Computed values

Task: estimate the r²SCAN shifted to the HSE06 gap result for double perovskite RuErBa2O6 (remark: 4f levels left out).
Answer: refractive index at long wavelengths 2.26, electronic permittivity 5.13, refractive index at 589 nm 2.42, onset of direct absorption at 1 per μm 2.90 eV, calculated onset above band gap 0.72 eV and onset of direct absorption at 10 per μm 2.99 eV

Task: estimate the r2SCAN meta-GGA result for Co2YGeB [I4mm].
Answer: quadrupole coupling size (B) 1.31 MHz and highest NQR line (B) 0.654 MHz

Q: What does r2SCAN meta-GGA give for Ti8Ga4C3N [P-3m1]?
A: The plasma frequency is 3.39 eV, the rms Fermi velocity is 4.17 ×10⁵ m/s, the resistivity times mean free path is 19.1 ×10⁻¹⁶ Ω m², the lowest plasma frequency is 1.61 eV, the highest plasma frequency is 3.99 eV and the resistivity times mean free path along best axis is 13.8 ×10⁻¹⁶ Ω m².

Q: What does r2SCAN meta-GGA give for CrLaOS2 [Pnma]?
A: The other spins edge below the valence band top is 0.07 eV and the other spins edge above the conduction band bottom is 0.09 eV.

Task: estimate the r²SCAN+rVV10 result for Y6Cs2N2Te7 [C2/m].
Answer: volume 32.4 Å³ per atom

Task: estimate the r2SCAN meta-GGA result for Ga2AgMg2 [C2/m].
Answer: colour CIELAB (L*) 86, colour CIELAB (a*) -1, colour CIELAB (b*) -4 and colour CIELAB (C*) 5

Q: What does r2SCAN meta-GGA give for InHgCsF6 [Imma]?
A: The volume is 19.4 Å³ per atom.

Task: estimate the r²SCAN+rVV10 result for UAc3S7 [Cmcm].
Answer: volume 28.9 Å³ per atom

Q: What does r2SCAN meta-GGA give for Au2CaBaGe2 [P-3m1]?
A: The mean Bader charge (Ba) is 1.32 e, the mean Bader charge (Ca) is 1.39 e, the mean Bader charge (Au) is -1.01 e and the mean Bader charge (Ge) is -0.34 e.

Q: What does r2SCAN meta-GGA give for RuRh2IrGa4 [R-3m]?
A: The mean interband ε2 from 800 to 2500 nm is 17.

Task: estimate the r2SCAN meta-GGA result for In3Ca2Si2 [C2/m].
Answer: elastic constant (C46) 1.9 GPa

Task: estimate the r²SCAN+rVV10 result for PaCe2Ba3P6 [C2/m].
Answer: states at Fermi level with spin-orbit coupling 0.89 per eV per atom